Relaxed structures from a DFT study of the etch step (*Ge)(*Si)(*SiH)Ge(OH) + H2O(g) + H2O(g) → (*Ge)(*Si)Ge(OH)2 + *SiH2 + H2O(g) (H2O breaking the Ge-Si dimer bond, with a second H2O as the proton's relay) on Si0.5Ge0.5(100)-(2×1), with one H on each dimer atom

They can include metastable forms, forms that only their symmetry keeps from distorting, and reference structures, such as a clean host or a free molecule. Many lattices were held, and may come from another functional. Learned potentials proposed many of the starting structures, and made any amorphous part.

A slab (28 Ge, 28 H, 3 O and 28 Si atoms), relaxed in r2SCAN+rVV10 with the first 32 atoms held:
87
Lattice="11.0667 0 0 0 11.0667 0 0 0 27.5" pbc="T T F"
H 3.598 0.842 6.015
H 9.121 0.841 6.005
H 4.704 1.916 6.021
H 10.257 1.954 6.036
H 0.807 3.582 6.037
H 6.372 3.599 6.017
H 1.93 4.685 6.029
H 7.483 4.721 6.046
H 9.133 6.326 6.044
H 3.584 6.371 6
H 4.724 7.489 6.036
H 10.237 7.505 6.044
H 0.831 9.102 6.049
H 6.342 9.119 6.042
H 1.928 10.234 6.017
H 7.467 10.225 6.018
Ge 2.767 0 6.959
Ge 8.3 0 6.959
Si 0 2.767 6.959
Ge 5.533 2.767 6.959
Ge 2.767 5.533 6.959
Si 8.3 5.533 6.959
Si 0 8.3 6.959
Si 5.533 8.3 6.959
Si 1.383 1.383 8.343
Ge 6.917 1.383 8.343
Si 4.15 4.15 8.343
Ge 9.683 4.15 8.343
Si 1.383 6.917 8.343
Si 6.917 6.917 8.343
Ge 4.15 9.683 8.343
Ge 9.683 9.683 8.343
Si 2.723 2.803 9.674
Si 0.055 5.509 9.702
Ge 5.532 5.538 9.726
Ge 2.753 8.286 9.747
Si 8.255 8.301 9.687
Si 5.544 11.047 9.718
Ge 0 0.047 9.768
Ge 8.337 2.74 9.791
Ge 4.11 1.379 10.999
Ge 9.666 6.897 10.984
Si 1.366 4.12 11.131
Si 6.937 4.166 11.062
Si 1.403 9.71 11.074
Si 9.718 1.4 11.241
Ge 4.161 6.929 11.231
Ge 6.9 9.667 11.17
Ge 5.539 2.775 12.363
Si 8.276 5.547 12.362
Ge 11.051 8.324 12.363
Si 2.762 11.061 12.4
Si 0.044 2.763 12.591
Ge 2.732 5.483 12.604
Ge 8.329 11.061 12.635
Si 5.535 8.316 12.662
Si 1.454 1.304 13.87
Ge 6.813 1.428 13.94
Ge 4.222 4.071 13.939
Ge 9.63 4.236 13.855
Si 6.991 6.842 13.853
Ge 1.281 6.958 13.923
Si 9.77 9.611 13.901
Si 4.096 9.79 13.884
Si 6.058 5.079 15.109
Si 10.519 6.045 15.144
Ge 8.802 7.789 15.13
Ge 2.215 8.883 15.103
Si 0.465 10.603 15.081
Si 4.995 0.472 15.172
Ge 3.268 2.199 15.189
Ge 7.77 3.318 15.157
H 5.411 0.067 16.54
H 5.712 5.483 16.506
H 10.866 5.641 16.539
H 0.061 10.936 16.475
H 2.873 2.676 16.598
H 8.184 2.984 16.614
H 8.386 8.164 16.569
O 2.512 8.526 16.866
H 3.152 7.816 16.986
O 2.724 0.182 17.449
H 2.6 10.296 17.588
H 1.941 0.631 17.809
H 10.777 1.897 17.763
H 0.877 2.853 17.988
O 0.554 1.975 18.219

A slab (28 Ge, 28 H, 3 O and 28 Si atoms), relaxed in r2SCAN+rVV10 with the first 32 atoms held:
87
Lattice="11.0667 0 0 0 11.0667 0 0 0 27.5" pbc="T T F"
H 3.598 0.842 6.015
H 9.121 0.841 6.005
H 4.704 1.916 6.021
H 10.257 1.954 6.036
H 0.807 3.582 6.037
H 6.372 3.599 6.017
H 1.93 4.685 6.029
H 7.483 4.721 6.046
H 9.133 6.326 6.044
H 3.584 6.371 6
H 4.724 7.489 6.036
H 10.237 7.505 6.044
H 0.831 9.102 6.049
H 6.342 9.119 6.042
H 1.928 10.234 6.017
H 7.467 10.225 6.018
Ge 2.767 0 6.959
Ge 8.3 0 6.959
Si 0 2.767 6.959
Ge 5.533 2.767 6.959
Ge 2.767 5.533 6.959
Si 8.3 5.533 6.959
Si 0 8.3 6.959
Si 5.533 8.3 6.959
Si 1.383 1.383 8.343
Ge 6.917 1.383 8.343
Si 4.15 4.15 8.343
Ge 9.683 4.15 8.343
Si 1.383 6.917 8.343
Si 6.917 6.917 8.343
Ge 4.15 9.683 8.343
Ge 9.683 9.683 8.343
Si 2.728 2.796 9.673
Si 0.049 5.534 9.703
Ge 5.534 5.533 9.727
Ge 2.754 8.279 9.744
Si 8.269 8.293 9.686
Si 5.53 11.051 9.718
Ge 11.061 0.05 9.77
Ge 8.337 2.736 9.79
Ge 4.086 1.36 11.028
Ge 9.686 6.926 11.029
Si 1.362 4.127 11.095
Si 6.943 4.166 11.065
Si 1.4 9.699 11.063
Ge 6.906 9.664 11.132
Si 9.712 1.4 11.247
Ge 4.161 6.923 11.23
Ge 5.544 2.76 12.362
Si 8.288 5.547 12.368
Ge 11.057 8.394 12.434
Si 2.704 11.04 12.427
Si 0.067 2.779 12.552
Ge 2.733 5.454 12.591
Si 5.58 8.294 12.625
Ge 8.333 11.014 12.617
Ge 9.653 4.225 13.839
Si 4.167 9.811 13.819
Si 1.346 1.264 13.857
Ge 6.847 1.413 13.917
Si 7.005 6.829 13.863
Ge 1.226 6.904 13.913
Ge 4.251 4.069 13.952
Si 9.797 9.696 13.98
Si 5 0.493 15.132
Ge 3.213 2.178 15.104
Ge 7.82 3.275 15.139
Si 6.131 5.034 15.117
Ge 8.79 7.826 15.132
Ge 2.886 8.242 15.088
Si 10.472 6.041 15.177
Si 0.039 0.002 15.361
H 10.051 1.058 15.62
H 3.776 6.202 15.819
O 4.104 7.11 15.802
H 5.327 0.058 16.525
H 5.844 5.355 16.543
H 2.849 2.519 16.582
H 8.222 2.934 16.591
H 10.856 5.637 16.561
H 8.348 8.141 16.58
O 2.491 8.753 16.931
H 1.246 0.006 17.174
H 2.367 9.755 17.325
H 3.182 8.282 17.423
H 2.628 0.616 17.608
O 2.015 10.969 17.84

A slab (28 Ge, 28 H, 3 O and 28 Si atoms), relaxed in r2SCAN+rVV10 with the first 32 atoms held:
87
Lattice="11.0667 0 0 0 11.0667 0 0 0 27.5" pbc="T T F"
H 3.598 0.842 6.015
H 9.121 0.841 6.005
H 4.704 1.916 6.021
H 10.257 1.954 6.036
H 0.807 3.582 6.037
H 6.372 3.599 6.017
H 1.93 4.685 6.029
H 7.483 4.721 6.046
H 9.133 6.326 6.044
H 3.584 6.371 6
H 4.724 7.489 6.036
H 10.237 7.505 6.044
H 0.831 9.102 6.049
H 6.342 9.119 6.042
H 1.928 10.234 6.017
H 7.467 10.225 6.018
Ge 2.767 0 6.959
Ge 8.3 0 6.959
Si 0 2.767 6.959
Ge 5.533 2.767 6.959
Ge 2.767 5.533 6.959
Si 8.3 5.533 6.959
Si 0 8.3 6.959
Si 5.533 8.3 6.959
Si 1.383 1.383 8.343
Ge 6.917 1.383 8.343
Si 4.15 4.15 8.343
Ge 9.683 4.15 8.343
Si 1.383 6.917 8.343
Si 6.917 6.917 8.343
Ge 4.15 9.683 8.343
Ge 9.683 9.683 8.343
Si 2.729 2.79 9.669
Si 0.045 5.533 9.706
Ge 5.533 5.536 9.725
Ge 2.758 8.277 9.748
Si 8.271 8.293 9.687
Si 5.531 11.052 9.721
Ge 11.062 0.049 9.765
Ge 8.332 2.743 9.791
Ge 4.092 1.367 11.032
Ge 9.686 6.931 11.037
Si 1.37 4.123 11.086
Si 6.939 4.173 11.066
Si 1.397 9.703 11.061
Ge 6.9 9.656 11.135
Si 9.714 1.401 11.236
Ge 4.164 6.918 11.237
Ge 5.536 2.779 12.37
Si 8.279 5.557 12.375
Ge 0.025 8.372 12.439
Si 2.722 11.024 12.425
Si 0.048 2.799 12.545
Ge 2.72 5.45 12.582
Si 5.568 8.307 12.64
Ge 8.316 11.033 12.603
Si 1.417 1.33 13.829
Ge 9.639 4.24 13.85
Ge 6.846 1.437 13.917
Si 6.994 6.84 13.875
Ge 1.289 6.908 13.918
Si 9.744 9.641 13.943
Si 4.129 9.775 13.85
Ge 4.24 4.094 13.955
Si 5.01 0.478 15.108
Ge 3.256 2.195 15.134
Ge 7.78 3.324 15.143
Si 6.074 5.081 15.142
Si 10.928 0.184 15.176
Si 10.52 6.041 15.162
Ge 8.802 7.788 15.155
Ge 2.849 8.25 15.194
H 9.923 1.218 15.566
O 4.184 7.191 15.82
H 0.47 10.739 16.428
H 5.384 0.078 16.503
H 2.836 2.53 16.593
H 8.204 2.962 16.586
H 5.828 5.364 16.581
H 10.872 5.632 16.552
H 8.374 8.149 16.594
O 1.957 8.735 16.647
H 3.92 6.828 16.674
H 2.348 9.491 17.133
H 2.434 0.644 17.768
H 3.837 0.059 17.857
O 2.913 10.92 18.042

A slab (28 Ge, 28 H, 3 O and 28 Si atoms), relaxed in r2SCAN+rVV10 with the first 32 atoms held:
87
Lattice="11.0667 0 0 0 11.0667 0 0 0 27.5" pbc="T T F"
H 3.598 0.842 6.015
H 9.121 0.841 6.005
H 4.704 1.916 6.021
H 10.257 1.954 6.036
H 0.807 3.582 6.037
H 6.372 3.599 6.017
H 1.93 4.685 6.029
H 7.483 4.721 6.046
H 9.133 6.326 6.044
H 3.584 6.371 6
H 4.724 7.489 6.036
H 10.237 7.505 6.044
H 0.831 9.102 6.049
H 6.342 9.119 6.042
H 1.928 10.234 6.017
H 7.467 10.225 6.018
Ge 2.767 0 6.959
Ge 8.3 0 6.959
Si 0 2.767 6.959
Ge 5.533 2.767 6.959
Ge 2.767 5.533 6.959
Si 8.3 5.533 6.959
Si 0 8.3 6.959
Si 5.533 8.3 6.959
Si 1.383 1.383 8.343
Ge 6.917 1.383 8.343
Si 4.15 4.15 8.343
Ge 9.683 4.15 8.343
Si 1.383 6.917 8.343
Si 6.917 6.917 8.343
Ge 4.15 9.683 8.343
Ge 9.683 9.683 8.343
Si 2.723 2.807 9.67
Si 0.054 5.513 9.705
Ge 5.533 5.533 9.726
Ge 2.754 8.279 9.747
Si 8.26 8.3 9.687
Si 5.55 11.046 9.718
Ge 11.064 0.046 9.766
Ge 8.332 2.741 9.793
Ge 4.116 1.387 10.986
Ge 9.666 6.9 10.993
Si 1.366 4.122 11.13
Si 6.934 4.165 11.071
Si 1.396 9.702 11.065
Si 9.713 1.397 11.239
Ge 4.162 6.919 11.231
Ge 6.91 9.663 11.171
Ge 5.531 2.776 12.376
Si 8.277 5.546 12.368
Ge 11.049 8.329 12.379
Si 2.768 11.058 12.361
Si 0.036 2.767 12.58
Ge 2.724 5.483 12.617
Si 5.55 8.299 12.647
Ge 8.338 11.055 12.65
Si 1.448 1.284 13.818
Si 4.109 9.786 13.828
Ge 6.825 1.437 13.947
Ge 9.634 4.239 13.861
Si 6.993 6.837 13.861
Ge 1.283 6.968 13.935
Si 9.774 9.607 13.937
Ge 4.222 4.078 13.965
Si 4.992 0.455 15.13
Si 6.063 5.082 15.132
Ge 2.282 8.881 15.079
Si 0.499 10.603 15.077
Ge 3.246 2.169 15.151
Ge 7.776 3.325 15.174
Si 10.523 6.046 15.16
Ge 8.797 7.781 15.154
H 5.339 0.034 16.519
H 5.722 5.492 16.524
H 0.177 11.035 16.468
H 2.806 2.505 16.599
H 8.187 2.98 16.624
H 10.865 5.627 16.55
H 8.354 8.149 16.586
O 2.865 8.484 16.751
H 2.115 8.054 17.205
O 0.324 8.328 17.821
H 2.582 9.896 17.965
H 1.944 0.193 18.31
H 0.669 9.133 18.263
H 10.886 7.85 18.485
O 2.022 10.354 18.626

A slab (28 Ge, 28 H, 3 O and 28 Si atoms), relaxed in r2SCAN+rVV10 with the first 32 atoms held:
87
Lattice="11.0667 0 0 0 11.0667 0 0 0 27.5" pbc="T T F"
H 3.598 0.842 6.015
H 9.121 0.841 6.005
H 4.704 1.916 6.021
H 10.257 1.954 6.036
H 0.807 3.582 6.037
H 6.372 3.599 6.017
H 1.93 4.685 6.029
H 7.483 4.721 6.046
H 9.133 6.326 6.044
H 3.584 6.371 6
H 4.724 7.489 6.036
H 10.237 7.505 6.044
H 0.831 9.102 6.049
H 6.342 9.119 6.042
H 1.928 10.234 6.017
H 7.467 10.225 6.018
Ge 2.767 0 6.959
Ge 8.3 0 6.959
Si 0 2.767 6.959
Ge 5.533 2.767 6.959
Ge 2.767 5.533 6.959
Si 8.3 5.533 6.959
Si 0 8.3 6.959
Si 5.533 8.3 6.959
Si 1.383 1.383 8.343
Ge 6.917 1.383 8.343
Si 4.15 4.15 8.343
Ge 9.683 4.15 8.343
Si 1.383 6.917 8.343
Si 6.917 6.917 8.343
Ge 4.15 9.683 8.343
Ge 9.683 9.683 8.343
Si 2.723 2.807 9.672
Si 0.054 5.515 9.705
Ge 5.53 5.535 9.725
Ge 2.751 8.28 9.748
Si 8.26 8.299 9.689
Si 5.551 11.046 9.717
Ge -0.001 0.043 9.766
Ge 8.333 2.738 9.791
Ge 4.115 1.383 10.987
Ge 9.67 6.903 10.997
Si 1.367 4.127 11.131
Si 6.932 4.163 11.064
Si 1.395 9.701 11.073
Si 9.716 1.397 11.237
Ge 4.157 6.918 11.232
Ge 6.908 9.662 11.17
Ge 5.528 2.778 12.372
Si 8.276 5.542 12.359
Ge 11.055 8.325 12.396
Si 2.771 11.053 12.367
Si 0.039 2.768 12.575
Ge 2.719 5.488 12.626
Si 5.54 8.304 12.646
Ge 8.336 11.056 12.645
Si 1.456 1.294 13.816
Si 6.982 6.832 13.843
Si 4.1 9.778 13.845
Ge 6.822 1.436 13.939
Ge 9.633 4.238 13.853
Si 9.772 9.618 13.944
Ge 4.219 4.075 13.964
Ge 1.296 6.979 13.967
Si 4.996 0.453 15.131
Si 6.06 5.082 15.126
Ge 8.79 7.768 15.128
Ge 2.28 8.897 15.14
Si 0.508 10.614 15.069
Ge 3.252 2.171 15.162
Ge 7.773 3.325 15.161
Si 10.521 6.04 15.154
H 5.361 0.039 16.517
H 5.728 5.496 16.519
H 10.83 5.602 16.547
H 0.212 11.06 16.465
H 2.812 2.508 16.605
H 8.188 2.979 16.613
H 8.309 8.102 16.564
O 2.824 8.598 16.815
H 2.016 8.492 17.352
O 0.181 8.296 17.691
H 8.539 9.922 17.672
H 9.545 11.044 17.922
H 10.587 8.972 17.951
H 10.974 7.487 18.133
O 9.272 10.178 18.245

A slab (28 Ge, 28 H, 3 O and 28 Si atoms), relaxed in r2SCAN+rVV10 with the first 32 atoms held:
87
Lattice="11.0667 0 0 0 11.0667 0 0 0 27.5" pbc="T T F"
H 3.598 0.842 6.015
H 9.121 0.841 6.005
H 4.704 1.916 6.021
H 10.257 1.954 6.036
H 0.807 3.582 6.037
H 6.372 3.599 6.017
H 1.93 4.685 6.029
H 7.483 4.721 6.046
H 9.133 6.326 6.044
H 3.584 6.371 6
H 4.724 7.489 6.036
H 10.237 7.505 6.044
H 0.831 9.102 6.049
H 6.342 9.119 6.042
H 1.928 10.234 6.017
H 7.467 10.225 6.018
Ge 2.767 0 6.959
Ge 8.3 0 6.959
Si 0 2.767 6.959
Ge 5.533 2.767 6.959
Ge 2.767 5.533 6.959
Si 8.3 5.533 6.959
Si 0 8.3 6.959
Si 5.533 8.3 6.959
Si 1.383 1.383 8.343
Ge 6.917 1.383 8.343
Si 4.15 4.15 8.343
Ge 9.683 4.15 8.343
Si 1.383 6.917 8.343
Si 6.917 6.917 8.343
Ge 4.15 9.683 8.343
Ge 9.683 9.683 8.343
Si 2.721 2.811 9.67
Si 0.054 5.514 9.707
Ge 5.529 5.534 9.724
Ge 2.75 8.28 9.746
Si 8.265 8.298 9.69
Si 5.553 11.045 9.718
Ge 11.063 0.045 9.765
Ge 8.332 2.738 9.791
Ge 4.117 1.39 10.981
Ge 9.674 6.902 11.003
Si 1.365 4.124 11.135
Si 6.934 4.165 11.064
Si 1.389 9.698 11.068
Si 9.715 1.397 11.24
Ge 4.154 6.918 11.227
Ge 6.919 9.665 11.171
Si 2.759 11.065 12.348
Ge 5.534 2.775 12.371
Si 8.275 5.542 12.361
Ge 11.056 8.329 12.405
Si 0.036 2.763 12.582
Ge 2.72 5.487 12.626
Si 5.547 8.299 12.63
Ge 8.35 11.052 12.658
Si 1.445 1.278 13.823
Si 6.989 6.838 13.843
Si 4.099 9.784 13.798
Ge 6.828 1.436 13.942
Ge 9.629 4.236 13.857
Ge 4.22 4.073 13.959
Ge 1.283 6.964 13.977
Si 9.777 9.606 13.967
Si 4.989 0.447 15.109
Ge 3.247 2.166 15.149
Si 6.06 5.084 15.117
Ge 2.283 8.896 15.099
Si 0.504 10.607 15.111
Ge 7.772 3.325 15.172
Si 10.496 6.044 15.165
Ge 8.772 7.78 15.163
H 0.205 0.007 16.494
H 5.33 0.004 16.495
H 5.716 5.503 16.508
H 2.818 2.494 16.6
H 8.181 2.986 16.624
H 10.826 5.603 16.552
H 8.269 8.127 16.576
H 3.904 8.548 16.746
O 2.941 8.573 16.784
O 10.947 8.453 17.375
H 11.003 7.59 17.797
H 0.411 9.039 17.957
H 2.329 9.52 18.131
H 1.785 10.856 18.693
O 1.729 9.903 18.808

A slab (28 Ge, 28 H, 3 O and 28 Si atoms), relaxed in r2SCAN+rVV10 with the first 32 atoms held:
87
Lattice="11.0667 0 0 0 11.0667 0 0 0 27.5" pbc="T T F"
H 3.598 0.842 6.015
H 9.121 0.841 6.005
H 4.704 1.916 6.021
H 10.257 1.954 6.036
H 0.807 3.582 6.037
H 6.372 3.599 6.017
H 1.93 4.685 6.029
H 7.483 4.721 6.046
H 9.133 6.326 6.044
H 3.584 6.371 6
H 4.724 7.489 6.036
H 10.237 7.505 6.044
H 0.831 9.102 6.049
H 6.342 9.119 6.042
H 1.928 10.234 6.017
H 7.467 10.225 6.018
Ge 2.767 0 6.959
Ge 8.3 0 6.959
Si 0 2.767 6.959
Ge 5.533 2.767 6.959
Ge 2.767 5.533 6.959
Si 8.3 5.533 6.959
Si 0 8.3 6.959
Si 5.533 8.3 6.959
Si 1.383 1.383 8.343
Ge 6.917 1.383 8.343
Si 4.15 4.15 8.343
Ge 9.683 4.15 8.343
Si 1.383 6.917 8.343
Si 6.917 6.917 8.343
Ge 4.15 9.683 8.343
Ge 9.683 9.683 8.343
Si 2.724 2.802 9.673
Si 0.055 5.509 9.703
Ge 5.533 5.537 9.725
Ge 2.754 8.283 9.747
Si 8.255 8.302 9.687
Si 5.545 11.047 9.719
Ge 0 0.046 9.767
Ge 8.335 2.741 9.791
Ge 4.113 1.381 10.999
Ge 9.665 6.897 10.984
Si 1.368 4.118 11.13
Si 6.935 4.165 11.064
Si 1.404 9.71 11.071
Si 9.719 1.4 11.239
Ge 4.163 6.927 11.23
Ge 6.902 9.666 11.172
Ge 5.537 2.778 12.369
Si 8.277 5.546 12.362
Ge 11.048 8.329 12.361
Si 2.766 11.059 12.394
Si 0.046 2.759 12.59
Ge 2.737 5.477 12.604
Ge 8.332 11.062 12.636
Si 5.538 8.312 12.66
Si 1.459 1.297 13.865
Ge 6.814 1.428 13.939
Ge 9.629 4.231 13.854
Si 6.988 6.838 13.854
Ge 1.282 6.958 13.909
Si 9.773 9.614 13.906
Si 4.104 9.792 13.876
Ge 4.222 4.071 13.953
Si 6.059 5.081 15.119
Si 10.517 6.05 15.133
Ge 8.797 7.79 15.126
Ge 2.247 8.865 15.086
Si 0.482 10.592 15.08
Si 5 0.469 15.174
Ge 3.266 2.19 15.193
Ge 7.769 3.319 15.159
H 5.432 0.056 16.533
H 5.722 5.49 16.514
H 10.87 5.656 16.531
H 0.088 10.936 16.476
H 2.838 2.636 16.604
H 8.193 2.98 16.611
H 8.382 8.161 16.568
O 2.748 8.436 16.79
H 2.21 7.709 17.125
O 2.827 0.071 17.446
H 2.743 10.176 17.558
H 11.029 1.803 17.821
H 2.042 0.474 17.852
O 0.616 1.589 18.496
H 0.918 2.44 18.83

A slab (28 Ge, 28 H, 3 O and 28 Si atoms), relaxed in r2SCAN+rVV10 with the first 32 atoms held:
87
Lattice="11.0667 0 0 0 11.0667 0 0 0 27.5" pbc="T T F"
H 3.598 0.842 6.015
H 9.121 0.841 6.005
H 4.704 1.916 6.021
H 10.257 1.954 6.036
H 0.807 3.582 6.037
H 6.372 3.599 6.017
H 1.93 4.685 6.029
H 7.483 4.721 6.046
H 9.133 6.326 6.044
H 3.584 6.371 6
H 4.724 7.489 6.036
H 10.237 7.505 6.044
H 0.831 9.102 6.049
H 6.342 9.119 6.042
H 1.928 10.234 6.017
H 7.467 10.225 6.018
Ge 2.767 0 6.959
Ge 8.3 0 6.959
Si 0 2.767 6.959
Ge 5.533 2.767 6.959
Ge 2.767 5.533 6.959
Si 8.3 5.533 6.959
Si 0 8.3 6.959
Si 5.533 8.3 6.959
Si 1.383 1.383 8.343
Ge 6.917 1.383 8.343
Si 4.15 4.15 8.343
Ge 9.683 4.15 8.343
Si 1.383 6.917 8.343
Si 6.917 6.917 8.343
Ge 4.15 9.683 8.343
Ge 9.683 9.683 8.343
Si 2.724 2.809 9.671
Si 0.055 5.514 9.704
Ge 5.533 5.534 9.727
Ge 2.754 8.28 9.748
Si 8.258 8.298 9.687
Si 5.548 11.043 9.717
Ge -0.001 0.045 9.765
Ge 8.332 2.742 9.79
Ge 4.113 1.383 10.986
Ge 9.666 6.899 10.993
Si 1.377 4.134 11.131
Si 6.936 4.165 11.07
Si 1.397 9.704 11.068
Si 9.715 1.399 11.234
Ge 4.163 6.922 11.234
Ge 6.897 9.65 11.169
Ge 5.529 2.774 12.37
Si 8.275 5.549 12.37
Ge 11.055 8.323 12.378
Si 2.768 11.056 12.37
Si 0.044 2.776 12.564
Ge 2.736 5.493 12.632
Ge 8.328 11.046 12.624
Si 5.537 8.297 12.668
Si 1.449 1.307 13.813
Ge 9.647 4.236 13.845
Ge 6.823 1.416 13.925
Si 6.985 6.828 13.876
Si 9.762 9.613 13.912
Si 4.087 9.778 13.857
Ge 4.235 4.079 13.97
Ge 1.289 6.976 13.955
Si 4.989 0.457 15.129
Ge 7.813 3.277 15.141
Si 6.114 5.028 15.123
Ge 8.801 7.78 15.136
Ge 2.202 8.937 15.097
Si 0.454 10.649 15.059
Ge 3.251 2.18 15.154
Si 10.524 6.042 15.155
H 5.347 0.057 16.522
H 0.138 11.039 16.464
H 2.816 2.524 16.602
H 8.22 2.935 16.593
H 5.842 5.347 16.553
H 10.856 5.637 16.552
O 5.169 7.931 16.559
H 8.381 8.159 16.578
O 3.092 5.988 16.788
H 4.013 6.307 16.788
H 4.361 8.438 16.806
O 2.618 8.675 16.851
H 2.467 7.735 17.065
H 5.885 8.258 17.113
H 3.112 5.114 17.191

A slab (28 Ge, 26 H, 2 O and 28 Si atoms), relaxed in r2SCAN+rVV10 with the first 32 atoms held:
84
Lattice="11.0667 0 0 0 11.0667 0 0 0 27.5" pbc="T T F"
H 3.598 0.842 6.015
H 9.121 0.841 6.005
H 4.704 1.916 6.021
H 10.257 1.954 6.036
H 0.807 3.582 6.037
H 6.372 3.599 6.017
H 1.93 4.685 6.029
H 7.483 4.721 6.046
H 9.133 6.326 6.044
H 3.584 6.371 6
H 4.724 7.489 6.036
H 10.237 7.505 6.044
H 0.831 9.102 6.049
H 6.342 9.119 6.042
H 1.928 10.234 6.017
H 7.467 10.225 6.018
Ge 2.767 0 6.959
Ge 8.3 0 6.959
Si 0 2.767 6.959
Ge 5.533 2.767 6.959
Ge 2.767 5.533 6.959
Si 8.3 5.533 6.959
Si 0 8.3 6.959
Si 5.533 8.3 6.959
Si 1.383 1.383 8.343
Ge 6.917 1.383 8.343
Si 4.15 4.15 8.343
Ge 9.683 4.15 8.343
Si 1.383 6.917 8.343
Si 6.917 6.917 8.343
Ge 4.15 9.683 8.343
Ge 9.683 9.683 8.343
Si 2.729 2.793 9.671
Si 0.049 5.529 9.707
Ge 5.533 5.532 9.727
Ge 2.757 8.275 9.749
Si 8.277 8.292 9.682
Si 5.529 11.054 9.719
Ge 11.061 0.049 9.766
Ge 8.331 2.743 9.792
Ge 4.09 1.369 11.032
Ge 9.687 6.925 11.033
Si 1.371 4.124 11.096
Si 6.933 4.164 11.072
Si 1.398 9.703 11.06
Ge 6.909 9.659 11.119
Si 9.714 1.403 11.239
Ge 4.161 6.912 11.236
Ge 5.525 2.777 12.383
Si 8.282 5.547 12.37
Ge 0.017 8.375 12.434
Si 2.721 11.024 12.423
Si 0.058 2.788 12.553
Ge 2.726 5.445 12.602
Si 5.583 8.303 12.611
Ge 8.305 11.041 12.6
Si 1.42 1.317 13.847
Ge 9.638 4.228 13.849
Si 4.163 9.778 13.813
Ge 6.829 1.427 13.929
Si 6.985 6.825 13.858
Ge 1.275 6.917 13.925
Si 9.732 9.643 13.932
Ge 4.223 4.068 13.983
Si 5.003 0.456 15.135
Ge 7.777 3.317 15.146
Si 6.068 5.069 15.138
Ge 8.783 7.788 15.137
Ge 2.883 8.27 15.143
Si 10.902 0.187 15.177
Ge 3.248 2.166 15.174
Si 10.502 6.039 15.16
H 9.878 1.221 15.513
O 3.982 7.01 15.839
H 5.363 0.022 16.515
H 0.394 10.763 16.457
H 2.833 2.501 16.624
H 8.195 2.967 16.593
H 5.857 5.387 16.576
H 10.85 5.65 16.558
H 4.456 7.372 16.599
H 8.354 8.148 16.579
O 2.321 9.184 16.584
H 1.694 8.675 17.111

A slab (28 Ge, 26 H, 2 O and 28 Si atoms), relaxed in r2SCAN+rVV10 with the first 32 atoms held:
84
Lattice="11.0667 0 0 0 11.0667 0 0 0 27.5" pbc="T T F"
H 3.598 0.842 6.015
H 9.121 0.841 6.005
H 4.704 1.916 6.021
H 10.257 1.954 6.036
H 0.807 3.582 6.037
H 6.372 3.599 6.017
H 1.93 4.685 6.029
H 7.483 4.721 6.046
H 9.133 6.326 6.044
H 3.584 6.371 6
H 4.724 7.489 6.036
H 10.237 7.505 6.044
H 0.831 9.102 6.049
H 6.342 9.119 6.042
H 1.928 10.234 6.017
H 7.467 10.225 6.018
Ge 2.767 0 6.959
Ge 8.3 0 6.959
Si 0 2.767 6.959
Ge 5.533 2.767 6.959
Ge 2.767 5.533 6.959
Si 8.3 5.533 6.959
Si 0 8.3 6.959
Si 5.533 8.3 6.959
Si 1.383 1.383 8.343
Ge 6.917 1.383 8.343
Si 4.15 4.15 8.343
Ge 9.683 4.15 8.343
Si 1.383 6.917 8.343
Si 6.917 6.917 8.343
Ge 4.15 9.683 8.343
Ge 9.683 9.683 8.343
Si 2.728 2.793 9.669
Si 0.046 5.532 9.707
Ge 5.534 5.533 9.726
Ge 2.757 8.276 9.748
Si 8.275 8.292 9.684
Si 5.53 11.053 9.72
Ge 11.06 0.049 9.766
Ge 8.332 2.743 9.792
Ge 4.09 1.37 11.03
Ge 9.686 6.928 11.036
Si 1.369 4.124 11.09
Si 6.937 4.168 11.071
Si 1.396 9.702 11.06
Ge 6.907 9.658 11.124
Si 9.712 1.401 11.24
Ge 4.162 6.915 11.235
Ge 5.531 2.775 12.378
Si 8.281 5.552 12.374
Ge 0.02 8.374 12.439
Si 2.717 11.028 12.418
Si 0.052 2.794 12.549
Ge 2.722 5.448 12.593
Si 5.582 8.302 12.619
Ge 8.31 11.034 12.605
Si 1.417 1.325 13.838
Si 4.155 9.784 13.81
Ge 6.837 1.429 13.929
Ge 9.639 4.235 13.851
Si 6.993 6.834 13.869
Ge 1.28 6.911 13.927
Si 9.74 9.643 13.943
Ge 4.231 4.078 13.968
Si 5.001 0.466 15.124
Ge 7.778 3.32 15.146
Si 6.072 5.075 15.138
Ge 2.883 8.264 15.141
Si 10.911 0.192 15.179
Ge 3.248 2.18 15.157
Si 10.508 6.04 15.168
Ge 8.793 7.79 15.152
H 9.895 1.23 15.527
O 4.183 7.188 15.798
H 5.336 0.033 16.514
H 0.419 10.763 16.452
H 2.836 2.509 16.611
H 8.194 2.966 16.593
H 5.835 5.37 16.576
H 10.859 5.637 16.56
H 3.892 6.793 16.629
H 8.363 8.15 16.591
O 2.079 8.894 16.618
H 2.574 9.625 17.008
